{"formula": "Mo", "sg": "Fm-3m, no. 225", "xc": "PBEsol", "DOS near E_F (about ±0.2 eV) [states/eV per atom]": 1.200, "Fermi-surface average of v_F [10⁵ m/s]": 5.668}